Calculated properties

Calculations on a N antisite on the Al site (N_Al) in wurtzite AlN [P6₃mc, #186] (in its lowest form at each charge) with HSE06 (remark: not checked against measurements) yield a formation energy relative to the unstrained crystal at -1.5% hydrostatic volume strain, charge +1, Fermi energy at the valence band edge of -125 meV, a formation energy relative to the unstrained crystal at +1.5% hydrostatic volume strain, charge +1, Fermi energy at the valence band edge of 110 meV, an E_form(ε_biax = -2%) − E_form(ε_biax = 0), (001) plane, q = +1, E_F = E_V of -332 meV, an E_form(ε_biax = +2%) − E_form(ε_biax = 0), (001) plane, q = +1, E_F = E_V of 193 meV, a formation enthalpy change of the defect in charge state +1 with uniaxial loading along [100] to -1% strain, preferred orientation, Fermi energy at the valence-band edge of -145 meV and a formation enthalpy change of the defect in charge state +1 with uniaxial loading along [100] to +1% strain, preferred orientation, Fermi energy at the valence-band edge of -2 meV. Calculations on a Rh-for-Hf substitution (Rh_Hf) in baddeleyite-type HfO₂ (in its lowest form at each charge) with HSE06 (remark: not checked against measurements) yield a formation energy relative to the unstrained crystal at -1.5% hydrostatic volume strain, charge -1, Fermi energy at the valence band edge of 7 meV, a formation energy relative to the unstrained crystal at +1.5% hydrostatic volume strain, charge -1, Fermi energy at the valence band edge of 16 meV, an E_form(ε_biax = -2%) − E_form(ε_biax = 0), (001) plane, q = -1, E_F = E_V of -66 meV, an E_form(ε_biax = +2%) − E_form(ε_biax = 0), (001) plane, q = -1, E_F = E_V of 75 meV, a strain-induced shift in formation energy for charge state q = -1 with E_F at the valence band maximum, uniaxial stress along [100], ε = -1% of 43 meV and a strain-induced shift in formation energy for charge state q = -1 with E_F at the valence band maximum, uniaxial stress along [100], ε = +1% of -40 meV. Calculations on a substitutional Ta dopant (Ta_Ir) in face-centered cubic Ir with PBEsol (remark: this method missed its lab check) yield a hydrostatic strain-induced shift in formation energy at ΔV/V = -1.5% of 101 meV, a hydrostatic strain-induced shift in formation energy at ΔV/V = +1.5% of -98 meV, an E_f(ε) − E_f(0) for biaxial strain ε = -2% in the (111) plane of 208 meV, an E_f(ε) − E_f(0) for biaxial strain ε = +2% in the (111) plane of -190 meV, a ΔE_f at -1% strain under uniaxial stress along [100] of 28 meV and a ΔE_f at +1% strain under uniaxial stress along [100] of -30 meV. With HSE06, we obtain for interstitial Ni in alpha-Al2O3 [R-3c] (in its lowest form at each charge) (remark: not checked against measurements) a change in defect formation energy at -1.5% volumetric strain under hydrostatic deformation, charge state 0 of 290 meV, a change in defect formation energy at +1.5% volumetric strain under hydrostatic deformation, charge state 0 of -287 meV, a strain-induced shift in formation energy under -2% in-plane biaxial strain on (001), charge state q = 0 of 459 meV, a strain-induced shift in formation energy under +2% in-plane biaxial strain on (001), charge state q = 0 of -518 meV, a formation energy at -1% strain under [100] uniaxial stress relative to the unstrained crystal, charge state 0, energetically most favourable orientation of 68 meV and a formation energy at +1% strain under [100] uniaxial stress relative to the unstrained crystal, charge state 0, energetically most favourable orientation of -100 meV. Calculations on Ag on Fe's site in bcc Fe [Im-3m] with RPBE (remark: this method missed its lab check) yield a hydrostatic strain-induced shift in formation energy at ΔV/V = -1.5% of 192 meV, a hydrostatic strain-induced shift in formation energy at ΔV/V = +1.5% of -196 meV, an E_f(ε) − E_f(0) for biaxial strain ε = -2% in the (110) plane of 297 meV, an E_f(ε) − E_f(0) for biaxial strain ε = +2% in the (110) plane of -288 meV, a ΔE_f at -1% strain under uniaxial stress along [100] of 38 meV and a ΔE_f at +1% strain under uniaxial stress along [100] of -40 meV. Calculations on an oxygen divacancy (V_O–V_O) in sinoite (Si₂N₂O) (in its lowest form at each charge) with HSE06 (remark: the supercell may bias an open shell's anisotropy; not checked against measurements) yield a formation energy relative to the unstrained crystal at -1.5% hydrostatic volume strain, charge -1, Fermi energy at the valence band edge of -185 meV, a formation energy relative to the unstrained crystal at +1.5% hydrostatic volume strain, charge -1, Fermi energy at the valence band edge of 206 meV, an E_form(ε_biax = -2%) − E_form(ε_biax = 0), (001) plane, q = -1, E_F = E_V of -733 meV, an E_form(ε_biax = +2%) − E_form(ε_biax = 0), (001) plane, q = -1, E_F = E_V of 824 meV, a strain-induced shift in formation energy for charge state q = -1 with E_F at the valence band maximum, uniaxial stress along [100], ε = -1% of -306 meV and a strain-induced shift in formation energy for charge state q = -1 with E_F at the valence band maximum, uniaxial stress along [100], ε = +1% of 292 meV. Calculations on the H-O pair (Hᵢ–Oᵢ) in InGaZnO₄ [P2/m, #10] (with its cations ordered, in its lowest form at each charge) with HSE06 (remark: the pair may not be bound; the supercell may bias an open shell's anisotropy; not checked against measurements) yield a formation energy relative to the unstrained crystal at -1.5% hydrostatic volume strain, charge +2, Fermi energy at the valence band edge of 374 meV, a formation energy relative to the unstrained crystal at +1.5% hydrostatic volume strain, charge +2, Fermi energy at the valence band edge of -371 meV, an E_form(ε_biax = -2%) − E_form(ε_biax = 0), (001) plane, q = +2, E_F = E_V of -371 meV, a strain-induced shift in formation energy for charge state q = +2 with E_F at the valence band maximum, uniaxial stress along [100], ε = -1% of -38 meV and a strain-induced shift in formation energy for charge state q = +2 with E_F at the valence band maximum, uniaxial stress along [100], ε = +1% of 31 meV. With HSE06, we obtain for the B-P pair (B_C–P_Si) in 3C-SiC [F-43m, #216] (in its lowest form at each charge) (remark: not checked against measurements) a formation energy relative to the unstrained crystal at -1.5% hydrostatic volume strain, charge +1, Fermi energy at the valence band edge of 48 meV, a formation energy relative to the unstrained crystal at +1.5% hydrostatic volume strain, charge +1, Fermi energy at the valence band edge of -48 meV, a formation energy relative to the unstrained crystal at -2% biaxial strain in the (001) plane, most stable orientation, defect charge +1, Fermi energy at the valence band edge of 62 meV, a formation energy relative to the unstrained crystal at +2% biaxial strain in the (001) plane, most stable orientation, defect charge +1, Fermi energy at the valence band edge of -14 meV, a formation enthalpy change of the defect in charge state +1 with uniaxial loading along [110] to -1% strain, preferred orientation, Fermi energy at the valence-band edge of 19 meV and a formation enthalpy change of the defect in charge state +1 with uniaxial loading along [110] to +1% strain, preferred orientation, Fermi energy at the valence-band edge of 0 meV. With PBEsol, we obtain for W on Mo's site in Mo [Im-3m] (remark: this method missed its lab check) a hydrostatic strain-induced shift in formation energy at ΔV/V = -1.5% of 11 meV, a hydrostatic strain-induced shift in formation energy at ΔV/V = +1.5% of -9 meV, an E_f(ε) − E_f(0) for biaxial strain ε = -2% in the (110) plane of 21 meV, an E_f(ε) − E_f(0) for biaxial strain ε = +2% in the (110) plane of -8 meV, a ΔE_f at -1% strain under uniaxial stress along [100] of 4 meV and a ΔE_f at +1% strain under uniaxial stress along [100] of -3 meV. With HSE06, we obtain for interstitial O in α-quartz SiO2 [P3221] (in its lowest form at each charge) (remark: not checked against measurements) a formation energy relative to the unstrained crystal at -1.5% hydrostatic volume strain, charge -2, Fermi energy at the valence band edge of 89 meV, a formation energy relative to the unstrained crystal at +1.5% hydrostatic volume strain, charge -2, Fermi energy at the valence band edge of -91 meV, an E_form(ε_biax = -2%) − E_form(ε_biax = 0), (001) plane, q = -2, E_F = E_V of 344 meV, an E_form(ε_biax = +2%) − E_form(ε_biax = 0), (001) plane, q = -2, E_F = E_V of -362 meV, a formation enthalpy change of the defect in charge state -2 with uniaxial loading along [100] to -1% strain, preferred orientation, Fermi energy at the valence-band edge of 73 meV and a formation enthalpy change of the defect in charge state -2 with uniaxial loading along [100] to +1% strain, preferred orientation, Fermi energy at the valence-band edge of -109 meV. With HSE06, we obtain for Nb in an interstitial position (Nbᵢ) in diamond cubic Si (in its lowest form at each charge) a change in defect formation energy at -1.5% volumetric strain under hydrostatic deformation, charge state 0 of 68 meV, a change in defect formation energy at +1.5% volumetric strain under hydrostatic deformation, charge state 0 of -63 meV, an E_f(ε) − E_f(0) for charge state q = 0, biaxial strain ε = -2% in the (001) plane, most favorable orientation of 97 meV, an E_f(ε) − E_f(0) for charge state q = 0, biaxial strain ε = +2% in the (001) plane, most favorable orientation of -118 meV, a formation energy at -1% strain under [110] uniaxial stress relative to the unstrained crystal, charge state 0, energetically most favourable orientation of 18 meV and a formation energy at +1% strain under [110] uniaxial stress relative to the unstrained crystal, charge state 0, energetically most favourable orientation of -35 meV. With HSE06, we obtain for Zn on Ge's site in rutile GeO2 [P42/mnm] (in its lowest form at each charge) (remark: the supercell may bias an open shell's anisotropy; not checked against measurements) a formation energy relative to the unstrained crystal at -1.5% hydrostatic volume strain, charge -1, Fermi energy at the valence band edge of 133 meV, a formation energy relative to the unstrained crystal at +1.5% hydrostatic volume strain, charge -1, Fermi energy at the valence band edge of -132 meV, an E_form(ε_biax = -2%) − E_form(ε_biax = 0), (001) plane, q = -1, E_F = E_V of 300 meV, an E_form(ε_biax = +2%) − E_form(ε_biax = 0), (001) plane, q = -1, E_F = E_V of -258 meV, a strain-induced shift in formation energy for charge state q = -1 with E_F at the valence band maximum, uniaxial stress along [100], ε = -1% of 43 meV and a strain-induced shift in formation energy for charge state q = -1 with E_F at the valence band maximum, uniaxial stress along [100], ε = +1% of -34 meV.